P on Al's site in α-Al2O3 in R-3c (charge 0, atom: O with 1 P at 1.73 Å and 3 Al at 1.88 to 2.18 Å, 1.7 Å from the defect) was studied in r²SCAN, where its O Bader charge q (ground state) equals -1.61 e and its change in O Bader charge relative to the perfect crystal equals 0.06 e.
Within HSE06 on r2SCAN geometries, an O atom (bonded to 1 Ga and 2 Zn; 2.46 Å from the defect) at interstitial H (charge -1; as H on metal; nearest metals Zn at 1.7 Å, Zn at 1.9 Å, In at 2.2 Å, Zn at 2.7 Å and Ga at 3.5 Å) in a-In–Ga–Zn–O with cation ratio In:Ga:Zn = 1:1:2 (remark: such values missed their lab check; a learned potential made the glass; usually not the lowest form at this charge) is found to have a ¹⁷O QCC (C_Q) of 3.69 MHz.
the gas-phase DI channel e⁻ + TaFCl3 → 2e⁻ + TaFCl2⁺ + Cl was studied in B2GP-PLYP-D3(BJ)//ωB97X-D3(BJ) (remark: not checked against measurements), where its minimum energy thermochemically required for the reaction at 0 K equals 12.00 eV.
Within ωB97M-V//ωB97X-D3(BJ), the unimolecular decomposition AsHF2⁻ → H + AsF2⁻ in vacuum (remark: not checked against measurements) is found to have a dissociation energy at 0 K of 2.47 eV.
the dissociative attachment process e + CoF2Cl → Cl⁻ + CoF2 in the gas phase was studied in B2GP-PLYP-D3(BJ)//ωB97X-D3(BJ) (remark: not checked against measurements), where its minimum energy thermochemically required for the reaction at 0 K equals -1.80 eV.
the second intermediate in the aqueous cleavage of the Si-O bond of SiF3-OB(OH)3⁻ (a cluster model of borosilicate glass) by H3PO4 (3 further explicit waters, etchant at 1 mol/L, associative path; at this point: adduct) was studied in ωB97M-V/SMD//B3LYP-D4, where its bond order (Wiberg) of the Si–O linkage to the departing fragment equals 0.47, its q_IAO(central Si) equals 2.03 e and its IAO atomic charge on the departing O atom equals -0.74 e.
SiBr3 adsorbed on Si/Ti-terminated C54-TiSi2(131) (axes a < b < c) was studied in RPBE//rev-vdW-DF2 (remark: the same calculation in rev-vdW-DF2 missed its lab check; some starts fell apart, so it may be short-lived), where its ΔEf (vs. HBr(g), SiH4(g), H2(g)) equals -3.31 eV.
Within PBE0-D3(BJ) on r2SCAN+rVV10 geometries, the reaction Sn-O + HF → Sn-F + H-O of one molecule with one Sn-O bond in amorphous SnO2 (at one 1.93 Å bond picked for a low transition state, with the attacked Sn bonded to 5 O, and the leaving O to 2 Sn at an angle of 141° to the bond) (remark: the same calculation in r2SCAN+rVV10 missed its lab check on reaction energies; a learned potential made the glass; other bonds change too; the search is unsure in glasses with a metal; the molecule falls apart with no barrier; the attacked bond doesn't fully break) is found to have a ΔE_rxn (vs. free molecule + empty glass, negative = favourable) of -1.54 eV.